GaAlO3 in Pna21 was studied in r²SCAN+rVV10, where its bulk modulus K equals 214 GPa.
TiV3C2As2 in P3m1 was studied in DFT (r2SCAN), where its net magnetization equals 0.00 μB per atom.
Within DFT (r2SCAN), the (211) face of cobalt distannide in No. 140 is found to have a surface energy γ of 0.78 J/m².
BaMg$_{7}$Zn$_{56}$O$_{64}$ in No. 8 was studied in DFT (r2SCAN), where its volume per atom equals 11.9 Å³ per atom.
Rh$_{3}$AuZn$_{4}$ in No. 47 was studied in DFT (r2SCAN), where its net magnetization equals 0.00 μB per atom.
YMn4Al8 in No. 139 was studied in DFT (r2SCAN), where its net magnetization equals 0.00 μB per atom.
A neutral V$_{\mathrm{Sn}}$ center in Sr$_{3}$Ag$_{2}$Sn$_{3}$ in No. 63 (tin-rich environment) was studied in r²SCAN+rVV10, where its formation energy equals 1.64 eV.
Within hybrid DFT (HSE06), ZnZrNb$_{2}$O$_{8}$ in No. 3 is found to have a theoretical E$_{gap}$ of 4.54 eV.
Within r²SCAN+rVV10, the (211) face of PbLa$_{2}$S$_{4}$ in No. 122 is found to have a surface energy γ of 0.80 J/m².
Within DFT (r2SCAN), ζ′-Au$_{5}$Sn is found to have a net magnetization of 0.00 μB per atom.
The dilute limit of Ir doping in V$_{2}$Mo$_{2}$C$_{3}$ in No. 12 was studied in DFT (r2SCAN), where its solution energy of Ir on the Mo site equals 1.55 eV, its enthalpy of solution of Ir substituting for Mo at the solubility limit equals 2.15 eV and its change in supercell volume on replacing one molybdenum atom with iridium equals -0.5 Å3.
Within DFT (r2SCAN), Zr$_{5}$Bi in No. 65 is found to have a theoretical E$_{gap}$ of 0.00 eV.
Within hybrid DFT (HSE06), Ga$_{2}$Se$_{2}$S in No. 44 is found to have a theoretical E$_{gap}$ of 2.44 eV.
Within DFT-PBEsol, Ti$_{3}$IrN in No. 74 is found to have a bulk modulus K of 217 GPa.
Within DFT (r2SCAN), a neutral V$_{\mathrm{Ge}}$ center in MnGe$_{2}$Se$_{4}$ in No. 62 (germanium-rich environment) is found to have a formation energy of 0.86 eV.
CaBe$_{2}$N$_{2}$ in No. 140 was studied in hybrid DFT (HSE06), where its theoretical smallest direct gap equals 3.83 eV.
ZrBe$_{2}$ in No. 191 was studied in DFT (r2SCAN), where its Wulff shape elongation equals 1, its flatness of the minimum-surface-energy crystal shape equals 1.26, its surface energy weighted by Wulff facet area fractions equals 1.94 J/m², its E$_{form}$ (5 nm NP) equals 0.032 eV atom⁻¹, its sphericity Ψ of the equilibrium particle shape equals 0.91 and its contribution of {0001} to the surface area of the equilibrium crystal shape (ECS) equals 1.3 %.
Within DFT (r2SCAN), WC-type molybdenum mononitride in No. 187 is found to have a net magnetization of 0.00 μB per atom.
CsMg4P3 in R-3m was studied in r²SCAN+rVV10, where its theoretical E$_{gap}$ equals 1.46 eV.
Within hybrid DFT (HSE06), LaAgOSe in P4/nmm is found to have a theoretical smallest direct gap of 2.18 eV and a theoretical E$_{g}$^SOC of 2.06 eV.
Within hybrid DFT (HSE06), LiCuIn$_{2}$Te$_{4}$ in No. 82 is found to have a theoretical smallest direct gap of 1.58 eV, a theoretical E$_{g}$^SOC of 1.32 eV, a crystallographic density D$_{x}$ of 5.31 g/cm^3 and an E$_{compound}$ − E$_{competing}$ phases of 5 meV atom⁻¹.
LiBeBO$_{3}$ in No. 14 was studied in r²SCAN+rVV10, where its net magnetization equals 0.00 μB per atom.
The (001) face of Ba$_{4}$CaZnSi$_{8}$B$_{4}$O$_{28}$ in No. 8 was studied in DFT (r2SCAN), where its surface energy γ equals 1.15 J/m².
Within DFT (r2SCAN), the (110) face of SrIr$_{2}$Al$_{9}$ in No. 141 is found to have a work function Φ of 3.78 eV.
Within HSE06, as a correction to r²SCAN+rVV10, the (001) face of Cu$_{2}$MgGeTe$_{4}$ in No. 121 is found to have an ionisation energy calculated with HSE06 of 5.05 eV and a hybrid-functional (HSE06) electron affinity at the most stable facet of 4.04 eV.
Within r²SCAN+rVV10, the (10-10) face of CaGa$_{5}$ in No. 191 is found to have a surface energy γ of 0.59 J/m².
Within DFT (r2SCAN), MgAuZn2 in I4/mmm is found to have a net magnetization of 0.00 μB per atom.
Interstitial F in In5SnSb3Te in P1 was studied in r²SCAN+rVV10, against HSE06's band edges, where its donor transition level below the conduction band minimum equals 0.11 eV, its acceptor energy level E$_{A}$ measured from the top of the valence band equals 0.20 eV and its distance of the deepest charge transition level from the closer band edge equals 0.11 eV.
Hf$_{27}$Zr$_{26}$MoN$_{54}$ in No. 2 was studied in DFT (r2SCAN), where its enthalpy of formation equals -1.89 eV atom⁻¹.
Within hybrid DFT (HSE06), Tm$_{2}$TiO$_{5}$ in No. 63 (remark: 4f levels left out) is found to have a theoretical smallest direct gap of 4.99 eV and a theoretical E$_{g}$^SOC of 4.90 eV.
Within DFT (r2SCAN), the (112) face of Gd$_{2}$Tl$_{3}$Sn$_{3}$ in No. 47 (remark: on (112), next to Gd and Sn) is found to have a r2SCAN activation energy for H$_{2}$ dissociation from the gas phase of 0.77 eV, a r2SCAN H$_{2}$* dissociation barrier of 0.98 eV and a r2SCAN TS energy for H$_{2}$ dissociation relative to the gas-phase molecule and clean surface of 0.77 eV.
Within HSE06+D3, tripotassium phosphide in No. 194 is found to have an enthalpy of formation of -0.34 eV atom⁻¹.